Simulation summary

| Formula | System | Functional | Remark | Result |
|---|---|---|---|---|
| AlP (F-43m) with a substitutional silicon concentration of 1.5×10²¹ cm⁻³ (6.25% of the phosphorus sublattice) | regularly spaced neutral dopants, constrained to the pristine r2SCAN cell, no SO coupling | TASK on r2SCAN geometries | not checked against measurements; its carriers are neither clearly free nor bound; the valence band edge is ill-defined | doping shift ΔE_v of the lowest-energy component of the split VB edge -0.403 eV; spectral weight of the lowest sublevel of the split valence band edge 32 %; energy shift upon doping of the second-lowest component of the split valence band maximum 0.451 eV; share of the valence-band-edge spectral weight in the second-lowest split level 66 % |
| Ge-doped MgZnO2 (Pmc2₁) with 3.12% of the Zn sites replaced by Ge (6.6×10²⁰ cm⁻³) | ordered alloy host, neutral periodic dopants, undoped r2SCAN lattice kept, Wyckoff site symmetry m, no SOC | TASK on r2SCAN geometries | not checked against measurements; another form is close in energy, and other methods may prefer it | doping shift ΔE_v of the lowest-energy component of the split VB edge -0.230 eV; spectral weight of the lowest sublevel of the split valence band edge 13 %; energy shift upon doping of the second-lowest component of the split valence band maximum -0.032 eV; share of the valence-band-edge spectral weight in the second-lowest split level 45 %; shift of the third-lowest valence-band-edge sublevel upon doping 0.151 eV; spectral weight of the third-lowest split valence-band-edge level 30 % |